Calculations on cubic Co3NiAl4 [Im-3m] with GGA-PBEsol yield an electronic DOS in a window of about ±0.4 eV centered on the Fermi energy of 0.526 states/eV per atom, a spin polarisation of the electronic states near the Fermi level of 13.42 %, a GH of 86.44 GPa, an isotropic Young's modulus in the Voigt–Reuss–Hill (VRH) scheme of 224.6 GPa, a maximum local spin moment of 0.247 μ_B and a mixing energy relative to CoAl and NiAl in the Pm-3m structure of 14.87 meV atom⁻¹.
With DFT-LDA, we obtain for Hf substituting for Zr (site 3 of 3) in Zr5CN4 [R-3m] (20% Hf) an electronic DOS in a window of about ±0.4 eV centered on the Fermi energy of 0.294 states/eV per atom.